{"formula": "LuGa2", "sg": "Imma", "xc": "r²SCAN", "shortest Ga–Ga bond length [Å]": 2.54, "d_NN(Lu–Ga) [Å]": 3.01}
{"formula": "cubic LiEu4B3N6", "sg": "Im-3m", "xc": "r²SCAN", "d_NN(B–N) [Å]": 1.35, "d_NN(Li–N) [Å]": 2.32, "d_NN(Eu–N) [Å]": 2.63}